Computed values

According to r²SCAN, Cu at the Σ3 (111)[1-10] symmetric tilt grain boundary in bcc Ta (substituting on the most compressed Ta site, one solute atom per 0.76 nm²) (remark: this method missed its lab check) has a segregation energy from a substitutional site in bulk Ta (negative if bound) of -1.36 eV.